Li4CaZn2 (space group R-3m) was studied in r2SCAN meta-GGA, where its calculated band-gap energy equals 0.00 eV.
Within r²SCAN with the coupling to phonons, HoPtGe (space group Pnma) is found to have a linear specific heat coefficient at the r2SCAN level of 4.11 mJ/(mol K²).